compound  symmetry  system  functional  shear modulus [GPa]  Young's modulus [GPa]
Sc₂Co₂Pb  P4/mbm  no spin  r²SCAN  43  112
Mo₃B₂  Cmmm  -  r²SCAN  189  472
BiSb2O4Cl  P4/mmm  -  r²SCAN+rVV10  41  106
NaPH2  I-4  -  r²SCAN  2  6
Ti₂Ru₄SiB  P4/mmm  -  r²SCAN  106  281
LaCo₂Ni₂B₄  P4₂  -  GGA-PBE  68  182
KTl₂VO₄  P-1  -  r²SCAN+rVV10  7  20
KNi₂SbTe₂  P6₃/mmc  -  r²SCAN  31  78
layered perovskite Li₂La₂Ti₃O₁₀  -  -  r²SCAN+rVV10  81  201
Tl2O  P63mc  -  r²SCAN+rVV10  14  36
GdPd2In  Fm-3m  -  r²SCAN  27  74
CsAlGe₃O₈  P-1  -  r²SCAN+rVV10  51  135
Y2RhIn8  P4/mmm  -  r²SCAN  33.7  87
LuNbNS  P6₃mc  -  GGA-PBE  99  246
ScVW₂B₆  Amm2  -  r²SCAN  231.8  549
antiperovskite Ca3BiN  Pm-3m  -  r²SCAN  51.8  120
Zr9Be8Si4Te3  P-62m  -  r²SCAN  102  241
PuCuSn  Pnma  -  r²SCAN  44  110
HgCdTe₂  P2₁2₁2₁  -  r²SCAN+rVV10  11  28
LaSnF7  Pmmn  -  r²SCAN+rVV10  20  53
NiPtCl6  R-3  -  r²SCAN+U  26.8  67
BeCo₂O₄  Fd-3m  -  r²SCAN+U  148  371
tungsten tetraboride  P6₃/mmc  -  GGA-PBE  211.3  512
LaRe₂Ni₉  R-3m  -  r²SCAN  96  248
TlTe  I4/mcm  -  r²SCAN+rVV10  15  38
LiRh₂Si₂  P4/mbm  -  r²SCAN  76  201
EuCuAs  I41md  -  r²SCAN  47  115
Na₂TaSbO₆  Fm-3m  -  GGA-PBE  108  268
Re₃O₈  P2/m  no spin  GGA-PBE  109  281
YNi₃B  Pm-3m  -  r²SCAN  23.4  67
germanium ditelluride  I-42d  -  r²SCAN+rVV10  10  24
EuPdAs  P6₃/mmc  -  r²SCAN  34  90